the rhombohedral Ni₃Ga₃Al (011̄5) surface (space group R3m) was studied in r2SCAN meta-GGA (remark: on the first side of (01−15), nearest to Ni), where its H₂ dissociation barrier starting from the gas-phase molecule at the r2SCAN level equals 0.05 eV.

Within r2SCAN meta-GGA, the cubic BiRhSe (100) surface (space group P2₁3) (remark: on (100), next to Bi and Rh) is found to have a H₂ dissociation barrier starting from the gas-phase molecule at the r2SCAN level of 0.77 eV, an energy barrier for H₂ dissociation from the molecularly adsorbed state (r²SCAN) of 1.23 eV, a r²SCAN transition state energy for dissociative chemisorption of H₂ of 0.77 eV and a r2SCAN dissociative adsorption energy of H₂ (adjacent fragments) of -0.09 eV.